formula & space group & system & theory & remark & result \\
\hline
Aurivillius-phase SrBi2Ta2O9 & Cmc21 & Cd on Ta's site & r2SCAN meta-GGA & this charge state isn't settled & shortest Cd–O bond length, q = +3 2.10 Å; displacement of Cd from the lattice site in charge state +3 0.14 Å \\
tetragonal perovskite BaTiO$_{3}$ & - & Cd incorporated on the Ba sublattice & r2SCAN meta-GGA & the perfect host is probably unstable at 0 K & shortest Cd–O bond length, q = +2 2.29 Å; displacement of Cd from the lattice site in charge state +2 0.48 Å; shortest Cd–O bond length, q = 0 2.35 Å; displacement of Cd from the lattice site in charge state 0 0.55 Å \\
HfZrO4 & Cmmm & Cd on Hf's site & HSE06 hybrid DFT & - & shortest Cd–O bond length, q = +2 2.11 Å; displacement of Cd from the lattice site in charge state +2 0.25 Å; shortest Cd–O bond length, q = +1 2.09 Å; displacement of Cd from the lattice site in charge state +1 0.45 Å; shortest Cd–O bond length, q = -2 2.20 Å; displacement of Cd from the lattice site in charge state -2 0.01 Å \\
Pb2ZrTiO6 & R3m & Cd on Ti's site & r2SCAN meta-GGA & this charge state isn't settled & shortest Cd–O bond length, q = +2 2.14 Å; displacement of Cd from the lattice site in charge state +2 0.08 Å; shortest Cd–O bond length, q = -2 2.17 Å; displacement of Cd from the lattice site in charge state -2 0.03 Å \\